| Formula | Space group | Method | Remark | Optical absorption edge at 1 μm⁻¹ (direct transitions only) [eV] | Calculated onset–gap separation (E_onset − E_gap) [eV] | Optical absorption edge at 10 μm⁻¹ (direct transitions only) [eV] | α_dir(589 nm) [per μm] | Ideal PCE at 0.5 μm absorber thickness (direct transitions only) [%] |
|---|---|---|---|---|---|---|---|---|
| thallium erbium molybdenum oxide TlErMo2O8 | P-3m1, #164 | r2SCAN shifted to the HSE06 gap | 4f levels left out | 5.09 | 0.03 | 5.45 | 0.00 | 0.0 |
| calcium vanadium fluoride CaVF6 | C2/m, #12 | r2SCAN+U shifted to the HSE06 gap | - | 3.39 | 0.07 | 6.44 | 0.00 | 0.7 |
| CsKS2SeSn | C2/m, #12 | r2SCAN+rVV10 shifted to the HSE06 gap | - | 3.19 | 0.15 | 3.76 | 0.00 | 2.7 |
| rubidium promethium holmium sulfide Rb2PmHoS4 | P2/m, #10 | r2SCAN+rVV10 shifted to the HSE06 gap | 4f levels left out | 3.65 | 0.51 | 3.80 | 0.00 | 0.8 |